Crystal; Symmetry; System; Theory; Cell volume per atom [Å³/atom]
Y₂Sc₃N₅; C2/m; -1.5% biaxial strain parallel to (001); DFT (PBE); 12.5
Ga₂BN₃; R3; -; r2SCAN meta-GGA; 9.4
MgSnSiO₅; Amm2; +2.4% [001] uniaxial strain; DFT (PBE); 11.6
PbGeF₂I₂; R3̄m; -; rev-vdW-DF2; 25.7